Cu$_5$As (copper arsenide) [Cmme] by r2SCAN => n(Cu 3d) per atom summed over filled states 9.8, band center ε_3d − E$_F$ of occupied Cu states -3.28 eV, n(As 4s) per atom summed over filled states 1.8, band center ε_4s − E$_F$ of occupied As states -11.65 eV, n(As 4p) per atom summed over filled states 4.1, band center ε_4p − E$_F$ of occupied As states -4.88 eV
VS$_2$ (vanadium sulfide) [R3m] by r2SCAN+rVV10 => n(V 3d) per atom summed over filled states 3.8, centroid of the occupied V 3d PDOS (E$_{VBM}$ = 0) -2.75 eV, n(S 3p) per atom summed over filled states 4.4, centroid of the occupied S 3p PDOS (E$_{VBM}$ = 0) -3.36 eV
Li$_3$Mg$_2$PdO$_6$ (lithium magnesium palladium oxide) [C2/m] by r2SCAN => n(Pd 4d) per atom summed over filled states 7.7, band center ε_4d − E$_F$ of occupied Pd states -4.11 eV, n(O 2p) per atom summed over filled states 5.2, band center ε_2p − E$_F$ of occupied O states -2.12 eV
TiCoNiGe (titanium cobalt nickel germanide) [I$\bar{4}$m2] by r2SCAN => n(Ti 3d) per atom summed over filled states 3.0, band center ε_3d − E$_F$ of occupied Ti states -2.69 eV, n(Co 3d) per atom summed over filled states 7.9, band center ε_3d − E$_F$ of occupied Co states -2.28 eV, n(Ni 3d) per atom summed over filled states 8.9, band center ε_3d − E$_F$ of occupied Ni states -2.61 eV
La-Y-Ni-Pt compound LaYNiPt [Amm2] by r2SCAN => n(Ni 3d) per atom summed over filled states 8.9, band center ε_3d − E$_F$ of occupied Ni states -1.61 eV, n(Pt 5d) per atom summed over filled states 9.0, band center ε_5d − E$_F$ of occupied Pt states -3.64 eV
Rb$_4$CeY$_3$Te$_8$ (rubidium cerium yttrium telluride) [R$\bar{3}$m] by r2SCAN+rVV10 => n(Te 5s) per atom summed over filled states 1.7, centroid of the occupied Te 5s PDOS (E$_{VBM}$ = 0) -10.63 eV, n(Te 5p) per atom summed over filled states 4.8, centroid of the occupied Te 5p PDOS (E$_{VBM}$ = 0) -2.25 eV
Ti-Nb-Ni compound TiNbNi [Ima2] by r2SCAN => n(Ti 3d) per atom summed over filled states 2.8, band center ε_3d − E$_F$ of occupied Ti states -1.55 eV, n(Nb 4d) per atom summed over filled states 4.4, band center ε_4d − E$_F$ of occupied Nb states -1.95 eV, n(Ni 3d) per atom summed over filled states 8.7, band center ε_3d − E$_F$ of occupied Ni states -2.73 eV
Ti5Ge4 [Pnma] by r2SCAN => n(Ti 3d) per atom summed over filled states 3.0, band center ε_3d − E$_F$ of occupied Ti states -1.75 eV, n(Ge 4s) per atom summed over filled states 1.4, band center ε_4s − E$_F$ of occupied Ge states -9.20 eV, n(Ge 4p) per atom summed over filled states 3.1, band center ε_4p − E$_F$ of occupied Ge states -3.22 eV
Mg-Cr-Ga compound Mg$_2$CrGa$_3$ [Cmcm] by r2SCAN => n(Cr 3d) per atom summed over filled states 5.2, band center ε_3d − E$_F$ of occupied Cr states -2.09 eV, n(Ga 4s) per atom summed over filled states 1.2, band center ε_4s − E$_F$ of occupied Ga states -6.61 eV, n(Ga 4p) per atom summed over filled states 2.7, band center ε_4p − E$_F$ of occupied Ga states -3.57 eV
MoO$_3$ (molybdenum oxide) [Cmcm] by r2SCAN => n(Mo 4d) per atom summed over filled states 3.3, centroid of the occupied Mo 4d PDOS (E$_{VBM}$ = 0) -4.37 eV, n(O 2p) per atom summed over filled states 4.7, centroid of the occupied O 2p PDOS (E$_{VBM}$ = 0) -2.69 eV
LiTbO2 [Pnma] by r2SCAN => n(Tb 5d) per atom summed over filled states 1.3, centroid of the occupied Tb 5d PDOS (E$_{VBM}$ = 0) -1.84 eV, n(O 2p) per atom summed over filled states 5.0, centroid of the occupied O 2p PDOS (E$_{VBM}$ = 0) -1.20 eV
Nb-Ru-Pd-Pt compound NbRuPdPt [Pmmm] by r2SCAN => n(Pt 5d) per atom summed over filled states 8.8, band center ε_5d − E$_F$ of occupied Pt states -4.06 eV